Computed values

Formula	Space group	System	Method	Remark	Result	experiment
In3AlAs3P	Pmm2	-	PET-OMAD-S (machine-learned potential)	-	ω_max(Γ) of the simulation cell 371.9 1/cm; enthalpy of mixing ΔH_mix from the Pmm2 end members In3AlP4 and In3AlAs4 1.099 meV atom⁻¹	-
Mg2ScPd2	C2/m	+0.8% [001] uniaxial strain	r2SCAN	-	lowest optical-branch frequency at the BZ center (negative for an imaginary mode) 83.24 1/cm	-
CdSnBr6	R-3	-	BEEF-vdW	-	bulk modulus B0 19 GPa	-
Ga3AlP3As	R3m	-	GFN1-xTB (tight binding)	-	mean atomic volume 22.4 Å³/atom	-
ordered PtS0.5Se1.5	Cm	under 4 GPa	LDA	-	density of states within about 0.2 eV of the Fermi energy 0.232 states/eV per atom	-
InGa2N3	I-4m2	+1.5% [001] uniaxial strain	PBEsol	-	mean atomic volume 12.7 Å³/atom	-
ScCdAlO4	R3m	in the ScZnAlO4 lattice	r2SCAN	-	average distance from each atom to its closest neighbor 1.899 angstrom; ⟨d⟩ from the Cd site to its 4 NNs 2.082 angstrom	-
K2TlVSe4	I-42m	-	r2SCAN+D3(BJ)	-	average high-frequency dielectric constant 5.776; n_avg (long-wavelength limit, mean over directions) 2.403	-
K2SiN2	I4/mmm	-	PBEsol	doubtful	static dielectric constant κ 7.0	-
BaNi	P63/mmc	-	r2SCAN	-	density of states within about 0.2 eV of the Fermi energy 0.756 states/eV per atom	-
Ta2Si	I4/mcm	+1.5% isotropic strain within the (001) plane	PET-OMAD-S (machine-learned potential)	-	mean atomic volume 16.1 Å³/atom	-
Ti3ZnAl3Si2	P-62m	-	TPSS	-	density of states within about 0.2 eV of the Fermi energy 0.646 states/eV per atom	-
K2CdSiSe4	I-42m	in the Ag2CdSiSe4 lattice	PET-OMAD-S (machine-learned potential)	-	lowest optical-branch frequency at the BZ center (negative for an imaginary mode) -73.28 1/cm	-
LaNi2Mg	R-3m	on the lattice of LaNi2In	PBEsol	doubtful	Drude ħω_p (c-axis component) 2.770 eV	-
Zr2VMo3N6	P312	-	PBEsol	-	bulk modulus B0 321 GPa	-
YRuSi	P4/nmm	-	r2SCAN	-	phonon contribution to the basal-plane electrical resistivity at 300 K 42.80 μΩ·cm; phonon-limited electrical resistivity ρc at 300 K 41.79 μΩ·cm; dimensionless electron–phonon coupling λel-ph 0.411; electron mean free path λ (300 K) 4.028 nm	-
AgPN2	I-42d	under 8 GPa	PBEsol	without LO-TO splitting	highest phonon wavenumber at q = 0 (without LO–TO splitting) 1098 1/cm	-
NiRhF6	R-3	+2.4% isotropic strain within the (0001) plane	PBEsol	-	mean atomic volume 12.1 Å³/atom	-
MoRh	P4/mmm	-	LAK	-	mean atomic volume 15.1 Å³/atom	-
Pd3In2	P-3m1	-	HSE12	-	density of states within about 0.2 eV of the Fermi energy 0.386 states/eV per atom	-
SrHfV2O8	C2/m	uniaxially strained by +1.5% along [001], zero transverse strain	r2SCAN0	-	calculated smallest valence-to-conduction band gap at the same k-point 5.724 eV	-
Ti3Mo2	R-3m	-	PBEsol	-	elastic stiffness c33 267.6 GPa; elastic stiffness c44 59.20 GPa; νH 0.345; longitudinal acoustic velocity (polycrystalline average) 5.804 km/s; polycrystalline transverse sound velocity 2.822 km/s; Debye characteristic temperature from elastic data 376.9 K	Ti0.6Mo0.4 (alloy, bcc (β), Im-3m): Debye temperature 365 K (calorimetric, low-temperature specific heat)
CaAu2Si2	Fmmm	-	HSEsol	-	density of states within about 0.4 eV of the Fermi energy 0.239 states/eV per atom	-
perovskite Ti3AlC	-	+2.4% biaxial strain in (001), no Poisson relaxation	HSE06	-	lowest optical-branch frequency at the BZ center (negative for an imaginary mode) 196.1 1/cm	-
MgZn2S3	P3m1	-0.5% isotropic strain within the (0001) plane	PET-OMat-S (machine-learned potential)	-	mean atomic volume 21.0 Å³/atom	-
ordered CdS0.625Te0.375	P3m1	-	r2SCAN	-	mean atomic volume 28.8 Å³/atom	-
MgYNi4	F-43m	-	PBEsol	-	lattice parameter a 6.905 angstrom; mass density 7.020 g/cm^3; average distance from each atom to its closest neighbor 2.567 angstrom	a = 7.023 Å (C15b, 298 K, phase in as-cast multiphase alloy, some Cu on Ni sites, XRD Rietveld refinement)
RuCu3	I4/mmm	-	PBEsol	-	density of states within about 0.2 eV of the Fermi energy 1.164 states/eV per atom; Fermi velocity averaged over the Fermi surface 1.637 10⁵ m/s; Voigt–Reuss–Hill shear modulus 69.73 GPa; E_Hill 187.8 GPa; elastic stiffness c11 252.8 GPa; elastic stiffness c12 178.8 GPa	-
ScKS2	R-3m	-	PBEsol on HSE06 bands+SOC	-	direction-averaged μe at 300 K 30.58 cm² V⁻¹ s⁻¹; electron mobility (⊥ c, 300 K) 34.91 cm² V⁻¹ s⁻¹; electron mobility along the c axis at 300 K 21.92 cm² V⁻¹ s⁻¹	-
Cu2AuIn	P4/mmm	-	PET-OMat-S (machine-learned potential)	-	mean atomic volume 15.8 Å³/atom	-
MgIn2ZrN4	I-42m	-	r2SCAN	without LO-TO splitting	highest phonon wavenumber at q = 0 (without LO–TO splitting) 690 1/cm	-
TiCo2Ge	Fm-3m	+1% biaxial strain in the (110) plane	PBEsol	without LO-TO splitting	highest phonon wavenumber at q = 0 (without LO–TO splitting) 258 1/cm	-